DFT results

Formula  Functional  Magnetization M [μB per atom]
Y<sub>2</sub>Hf<sub>2</sub>O<sub>7</sub> pyrochlore  r²SCAN  0.0